## O vacancy with 2 added H atoms near the amorphous HfO2/amorphous InGa3Zn2O8 interface, at a depth of 2.5 Å in amorphous InGa3Zn2O8 from interface 1
DFT-HSE06 results
remark: one site in one model; includes a wider rearrangement of the stack; a lower structure may be missing; not checked against measurements
E_B (positive = exothermic binding) from 2 atomic H, same charge +2 on both sides of the reaction: 5.85 eV

## an O vacancy with added 2 H near the interface of amorphous SiO2 on amorphous InGaZnO4 (model 2), 0.4 Å into the amorphous SiO2 from interface 1
HISS results
remark: one site in one model; includes a wider rearrangement of the stack; not checked against measurements
E_B (positive = exothermic binding) from 2 atomic H, same charge +2 on both sides of the reaction: 7.20 eV
E_B (positive = exothermic binding) from 2 atomic H, same charge 0 on both sides of the reaction: 4.56 eV
total detachment energy of 2 H to free atoms, Fermi level at the conduction band edge of amorphous InGaZnO4: 4.56 eV

## an O vacancy with added 2 H near the interface of amorphous HfO2 on amorphous In2O3, 6.5 Å into the amorphous In2O3 from interface 1
DFT-r2SCAN results
remark: one site in one model; a lower structure may be missing; includes a wider rearrangement of the stack; not checked against measurements
E_B (positive = exothermic binding) from 2 atomic H, same charge +2 on both sides of the reaction: 5.54 eV

## an O vacancy with added 2 H near the interface of HfO2 on Si(001), 0.3 Å into the amorphous HfO2 from interface 1, the upper (001) face of Si against HfO2
DFT-r2SCAN results
remark: one site in one model; a lower structure may be missing; the passivant doesn't stay bonded at the defect; its depth differs with its charge; not checked against measurements
E_B (positive = exothermic binding) from 2 atomic H, same charge +2 on both sides of the reaction: 6.57 eV

## Si vacancy with added 2 H near the interface of SiO2 on the polar faces of 4H-SiC, 3.2 Å into the 4H-SiC from its (0001) silicon-face interface with SiO2 (interface 1)
HISS results
remark: one site in one model; the defect moves or rebonds away from this site; not checked against measurements
binding energy (positive if bound) relative to 2 free H atoms (Fermi level at mid-gap of 4H-SiC): 8.21 eV

## O vacancy with 2 added H atoms near the amorphous Al2O3/amorphous SiO2 interface, at a depth of 1.2 Å in amorphous Al2O3 from interface 1
DFT-HSE06 results
remark: one site in one model; the defect moves or rebonds away from this site; not checked against measurements
E_B (positive = exothermic binding) from 2 atomic H, same charge +1 on both sides of the reaction: 3.82 eV

## complex of one oxygen vacancy and 2 hydrogen atoms near the m-HfO2(001)/a-SiO2 interface, distance to interface 1 = 1.5 Å, in m-HfO2
HISS results
remark: one site in one model; not checked against measurements
binding energy (positive if bound) relative to 2 free H atoms (Fermi level at the CBM of monoclinic HfO2): 6.52 eV

## O vacancy with 2 added H atoms near the amorphous Al2O3/amorphous InGa3Zn2O8 interface, at a depth of 0.7 Å in amorphous Al2O3 from interface 1
DFT-HSE06 results
remark: one site in one model; a lower structure may be missing; includes a wider rearrangement of the stack; not checked against measurements
E_B (positive = exothermic binding) from 2 atomic H, same charge +2 on both sides of the reaction: 4.36 eV

## O vacancy with 2 added H atoms near the amorphous Al2O3/amorphous In3GaZn2O8 interface, at a depth of 5.2 Å in amorphous Al2O3 from interface 1
HISS results
remark: one site in one model; a nearby site is lower; a lower state of another sort isn't counted; a lower structure may be missing; not checked against measurements
E_B (positive = exothermic binding) from 2 atomic H, same charge +2 on both sides of the reaction: 5.33 eV
total detachment energy of 2 H to free atoms, Fermi level at the conduction band edge of amorphous In3GaZn2O8: 5.33 eV

## an O vacancy with added 2 H near the interface of amorphous Al2O3 on amorphous InGaZnO4, 0.7 Å into the amorphous InGaZnO4 from interface 2
DFT-HSE06 results
remark: one site in one model; not checked against measurements
E_B (positive = exothermic binding) from 2 atomic H, same charge +1 on both sides of the reaction: 4.52 eV
E_B (positive = exothermic binding) from 2 atomic H, same charge 0 on both sides of the reaction: 4.94 eV

## an O vacancy with added 2 H near the interface of amorphous Al2O3 on amorphous InGaZn4O7, 0.1 Å into the amorphous Al2O3 from interface 1
DFT-HSE06 results
remark: one site in one model; a nearby site is lower; a lower state of another sort isn't counted; a lower structure may be missing; not checked against measurements
E_B (positive = exothermic binding) from 2 atomic H, same charge +2 on both sides of the reaction: 5.42 eV
total detachment energy of 2 H to free atoms, Fermi level at the conduction band edge of amorphous InGaZn4O7: 5.42 eV

## O vacancy with 2 added H atoms near the amorphous Al2O3/bixbyite In2O3(001) interface, at a depth of 0.1 Å in amorphous Al2O3 from interface 1
DFT-r2SCAN results
remark: one site in one model; a nearby site is lower; a lower state of another sort isn't counted; a lower structure may be missing; the passivant doesn't stay bonded at the defect; the defect moves or rebonds away from this site; includes a wider rearrangement of the stack; an unsure charge correction; not checked against measurements
binding energy (positive if bound) relative to 2 free H atoms (Fermi level at the VBM of bixbyite In2O3): 9.73 eV
binding energy (positive if bound) relative to 2 free H atoms (Fermi level at mid-gap of bixbyite In2O3): 8.07 eV
binding energy (positive if bound) relative to 2 free H atoms (Fermi level at the CBM of bixbyite In2O3): 6.40 eV

## Si vacancy with added 2 H near the interface of HfO2/SiO2 on Si0.75Ge0.25(001) strained to Si, d = 3.1 Å into Si0.75Ge0.25, measured from interface 1 (SiO2 on the upper (001) face of Si0.75Ge0.25)
DFT-HSE06 results
remark: one site in one model; the defect moves or rebonds away from this site; an unsure charge correction; not checked against measurements
binding energy (positive if bound) relative to 2 free H atoms (Fermi level at the VBM of Si0.75Ge0.25): 4.22 eV
binding energy (positive if bound) relative to 2 free H atoms (Fermi level at mid-gap of Si0.75Ge0.25): 2.39 eV
binding energy (positive if bound) relative to 2 free H atoms (Fermi level at the CBM of Si0.75Ge0.25): 0.76 eV

## an O vacancy with added 2 H near the interface of amorphous HfO2 on amorphous In3GaZn2O8, 0.0 Å into the amorphous HfO2 from interface 2
DFT-r2SCAN results
remark: one site in one model; includes a wider rearrangement of the stack; a lower structure may be missing; the passivant doesn't stay bonded at the defect; a nearby site is lower; a lower state of another sort isn't counted; not checked against measurements
binding energy of 2 H relative to free atoms (positive = bound), with the Fermi level at the valence band maximum of amorphous In3GaZn2O8: 8.01 eV
E_b relative to 2 free H atoms (positive if bound), E_F at midgap of a-In3GaZn2O8: 6.83 eV
total detachment energy of 2 H to free atoms, Fermi level at the conduction band edge of amorphous In3GaZn2O8: 5.65 eV

## an O vacancy with added 2 H near the interface of amorphous HfO2 on amorphous InGaZn4O7, 0.9 Å into the amorphous InGaZn4O7 from interface 2
DFT-r2SCAN results
remark: one site in one model; includes a wider rearrangement of the stack; not checked against measurements
E_b relative to 2 free H atoms (positive if bound), E_F at midgap of a-InGaZn4O7: 7.90 eV
total detachment energy of 2 H to free atoms, Fermi level at the conduction band edge of amorphous InGaZn4O7: 6.80 eV

## O vacancy with added 2 H near the interface of Al2O3 on Si(001), 0.2 Å into the amorphous Al2O3 from interface 1, the upper (001) face of Si against Al2O3
DFT-HSE06 results
remark: one site in one model; not checked against measurements
E_B (positive = exothermic binding) from 2 atomic H, same charge 0 on both sides of the reaction: 4.83 eV
binding energy (positive if bound) relative to 2 free H atoms (Fermi level at mid-gap of Si): 4.83 eV
binding energy (positive if bound) relative to 2 free H atoms (Fermi level at the CBM of Si): 4.83 eV

## O vacancy with 2 added H atoms near the amorphous HfO2/amorphous InGaZnO4 interface, at a depth of 0.0 Å in amorphous HfO2 from interface 1
DFT-HSE06 results
remark: one site in one model; includes a wider rearrangement of the stack; a lower structure may be missing; the passivant doesn't stay bonded at the defect; not checked against measurements
E_B (positive = exothermic binding) from 2 atomic H, same charge +2 on both sides of the reaction: 4.40 eV

## O vacancy with added 2 H near the interface of orthorhombic Hf0.5Zr0.5O2(100) on amorphous SiO2, in o-Hf0.5Zr0.5O2, 0.3 Å away from interface 1
HISS results
remark: one site in one model; not checked against measurements
E_B (positive = exothermic binding) from 2 atomic H, same charge +2 on both sides of the reaction: 5.02 eV
E_B (positive = exothermic binding) from 2 atomic H, same charge 0 on both sides of the reaction: 5.11 eV
E_B (positive = exothermic binding) from 2 atomic H, same charge -1 on both sides of the reaction: 4.86 eV
E_B (positive = exothermic binding) from 2 atomic H, same charge -2 on both sides of the reaction: 5.04 eV
binding energy (positive if bound) relative to 2 free H atoms (Fermi level at the CBM of orthorhombic Hf0.5Zr0.5O2): 5.05 eV